When Au1 Pt3 Si6 in R-3m is calculated with MACE-MPA-0 (machine-learned potential), the volume is 16.6 Å³ per atom.
We ran MACE-MPA-0 (machine-learned potential) on Al3 Au8 Co1 Ti4 in P4/mmm (at 8 GPa) and found that its volume is 15.6 Å³ per atom.
We ran GGA-PBEsol on N1 Nb1 Ru1 in P4/nmm and found that its volume is 11.8 Å³ per atom.
When Re1 V1 in Imma is calculated with revTPSS, the volume is 13.7 Å³ per atom.